Computed values

## bismuth monotelluride (P6_3/mmc, no. 194)
GFN1-xTB (tight binding) results
E − E_rocksalt: 56.98 meV atom⁻¹